Simulation summary

CO/Ir(100), periodic surface cell of 1.19 square nanometres / rev-vdW-DF2 (remark: the surface itself rearranges; a forced packing, past saturation) / electron work function at a surface coverage of 18.5 nm⁻² 6.64 eV / average Bader charge per adsorbate at a coverage of 18.5 nm⁻² -0.15 e
α-GaN, (Fe_Ga + Li_i) complex, charge 0, spin 2, about Cs symmetry, nucleus: Ga with 4 N at 1.92 to 2.00 Å and 1 Li at 2.36 Å, 3.39 Å from the atom with the most spin, mean of 2 alike / r²SCAN on HSE06 geometries (remark: the isotropic part lacks core polarization; in a test radical the isotropic part was over 25% off the all-electron value) / ⁶⁹Ga isotropic hyperfine coupling 5.92 MHz / b(⁶⁹Ga) (axial hf term, A∥ = a + 2b) 0.57 MHz
diamond (C), vanadium at a substitutional site, spin state with total moment 0 μB for defect charge +1 and 1 μB for defect charge 0 / DD-r²SCAN (remark: such values missed their lab check) / vertical optical emission energy, conduction band to defect, charge +1 before capture 3.40 eV / vertical photoionisation energy for electron release from charge state 0 4.50 eV / Eem^vert (h⁺ capture, initial q = 0) 1.08 eV / vertical photoionization energy for hole emission from charge state +1 2.19 eV
m-ZrO2, (La_Zr + Vac_O) complex, charge 0, spin 1/2, on the O site with 3 Zr at a mean 2.09 Å, about C1 symmetry, nucleus: Zr with 7 O at 2.04 to 2.29 Å, 3.46 Å from the atom with the most spin / PBEsol on HSE06 geometries (remark: hardly checked against measurements for such a metal; the orbital term is left out, and may be large; the isotropic part lacks core polarization) / anisotropic component (A∥ − A_iso)/2 of the ⁹¹Zr hyperfine tensor -0.73 MHz
amorphous indium zinc oxide with an atomic In:Zn ratio of 5:1, O atom (neighbours Zn at 2.11 Å (which has 5 O), Zn at 2.16 Å (4 O), In at 2.17 Å (5 O), In at 2.18 Å (3 O); 2.62 Å from the defect) at an O vacancy (charge 0; the missing O was bonded to 2 In and 1 Zn; nearest metals In at 1.2 Å, In at 2.1 Å, Zn at 2.2 Å, Zn at 3.1 Å and In at 3.4 Å), 1 eV line broadening, absolute energy scale set by the measured peak of ZnO / r²SCAN with a full core hole (remark: not checked against measurements; a learned potential made the glass) / O K-edge σ_abs at peak 1 of 5 1.01 Mb / O K-edge XAS intensity at the top of peak 2 of 5 (as a cross section) 0.85 Mb / peak absorption cross section σ_peak at the oxygen K edge (3rd peak out of 5) 0.66 Mb / absolute height of the 4th of 5 oxygen K-edge XAS peaks 0.45 Mb / absolute height of the 5th of 5 oxygen K-edge XAS peaks 0.53 Mb
amorphous SiO2 with 4.1 OH per nm², reaction (O)2Ta(NMe2)3* + H2O → (O)2Ta(NMe2)2(OH)* + HNMe2 (co-reactant's ligand exchange; following O-H* + Ta(NMe2)5 → O-Ta(NMe2)4* + HNMe2 and then O-H* + O-Ta(NMe2)4* → (O)2Ta(NMe2)3* + HNMe2; the grafted Ta is bonded to two O of the surface), 1.45 nm² cell / RPBE//r²SCAN+rVV10 (remark: not checked against measurements; one patch of a glass that a learned potential made) / ΔE_ads of the pre-reaction complex (negative when bound) -0.27 eV / reaction energy from separated reactants to separated products -0.61 eV / energy of the adsorbed products relative to the separated reactants, prior to desorption -0.71 eV / energy of desorption of the volatile reaction product 0.10 eV
Mg-Ta co-doped wurtzite AlN with 25% Mg and 12.5% Ta on the cation sites, (0001) film, εxx = εyy = -3%, single SQS cell (Al30Mg12Ta6N48), lowest unconstrained switching pathway found, 48 f.u. switched / DFT (r2SCAN) (remark: not checked against measurements) / transition-state energy for polarization switching, relative to the initial polar state 73.1 meV per formula unit
amorphous indium gallium zinc oxide with an atomic ratio of In:Ga:Zn = 2:3:1, O atom (bonded to 1 In and 2 Ga; 2.59 Å from the defect) at an O vacancy holding two H (charge 0; as two H on metals; the missing O was bonded to 1 In and 2 Ga; nearest metals Ga at 1.8 Å, In at 2.2 Å, Ga at 2.4 Å, Ga at 3.4 Å and Ga at 3.8 Å) / HSE06 on r²SCAN geometries (remark: such values missed their lab check; a learned potential made the glass) / C_Q(¹⁷O) 4.77 MHz
bare AlSb(110) surface, reaction PH3(g) → PH2* + H* (dissociative adsorption; PH2 goes to the Al atom and H to the Sb atom) at two bonded surface atoms (bare Al and bare Sb), 1.61 nm² simulation cell / ωB97M-V//r²SCAN+rVV10 (remark: not checked against measurements) / adsorption energy of the reactant before it reacts (negative values mean binding) -0.96 eV / reaction energy from separated reactants to product -0.20 eV / energy change from the separated reactants to the product, at the best site located -0.57 eV
pristine Ru(0001) slab, band of the antisymmetric Ti-Cl stretch of Cl bonded to Ru and Ti (one mode per cell) at the reacting site before the step TiCl2* → TiCl* + Cl* (earlier: TiCl4 dissociates at its bond to Cl, then the fragment gives Cl to the face), slab model with a cell area of 1.0 nm² / rev-vdW-DF2 (remark: not checked against measurements) / integrated IR absorption intensity per cell, polarised along the surface normal 0.0 km/mol
SiH3 adsorbed on a (110) molybdenum surface already carrying 1.7 acetylacetonate groups per square nanometer, 1.75 nm² cell, acac: acetylacetonate / rev-vdW-DF2 (remark: an adsorbed state may be short-lived; the search may have missed a lower arrangement of the layer) / smallest bond length between Si of the adsorbate and Mo of the surface 2.50 Å / smallest bond length between H of the adsorbate and Mo of the surface 1.86 Å / largest Si-H bond length inside the adsorbate 1.73 Å
InN (P63mc) with Sn on 2.78% of the In sites (8.9×10²⁰ cm⁻³), periodic array of neutral dopants, at the undoped r2SCAN lattice, no spin-orbit coupling / HSE06 on r²SCAN geometries (remark: not checked against measurements) / Fermi level relative to the conduction band minimum 1.593 eV
diamond-cubic Ge, (Al_Ge + F_i) complex, at the experimental lattice parameters, charge state -2, C_3v symmetry / hybrid DFT (HSE06) / d(Al–F) at the defect (64-atom host supercell, 1 k-point) 1.795 Å
clean monoclinic HfO2(001) surface, O atom (bonded to C, and to 2 Hf of the surface) of intact adsorbed Mo(CO)6, adsorption density 0.95 nm⁻² / PBEsol ΔSCF on r²SCAN+rVV10 geometries (remark: not checked against measurements; the surface is metastable, as it has a lower form; a bond of the surface opens) / ΔEB(O 1s) vs. O bonded to C in gas-phase molybdenum hexacarbonyl -2.40 eV
cleavage of SiH3Cl* into SiH2Cl* + H* on a NbSi2(10-12) slab terminated by Si and pre-covered by 3.9 N(CH3)2 per nm², periodic surface cell of 1.53 square nanometres / optB88-vdW//rev-vdW-DF2 (remark: the same calculation in rev-vdW-DF2 missed its lab check on clean surfaces' barriers; an adsorbed state may be short-lived; the layer rearranges into a higher form than its reference, and a lower one may exist) / forward activation barrier from the adsorbed reactant 0.34 eV
ordered Ga0.875Al0.125As [F-43m], Fe_Al, atomically ordered alloy / hybrid DFT (HSE06) (remark: spin-orbit coupling matters here, and is left out; less sure for a partly filled d or f shell; this method missed its lab check) / acceptor level (-/0) above Ev 0.40 eV / acceptor level (-/0) below Ec 1.08 eV